DFT results

crystal  case  method  remark  ⁶⁷Zn quadrupolar coupling constant C_Q [MHz]
amorphous oxide of In and Zn in the atomic ratio 1:1  Zn atom (bonded to 4 O; to 5 O without the defect; 3.81 Å from the defect) at interstitial H (charge +1; as a hydroxyl; nearest metals Zn at 2.2 Å, In at 2.6 Å, In at 2.7 Å, In at 2.7 Å and In at 2.9 Å)  HSE06 on r²SCAN geometries  such values missed their lab check; a learned potential made the glass  19.4